Computed values

formula  space group  functional  bulk modulus B [GPa]  experiment
β-gallium(II) sulfide  P63/mmc  r2SCAN+rVV10  35  bulk modulus = 37 GPa
orthorhombic MoBa2O4  Immm  r2SCAN+U  122  -
tetragonal SnIn2CdP4  I-4  r2SCAN+rVV10  69  -
rhombohedral Sr6YAlB6O18  R-3  r2SCAN  93  -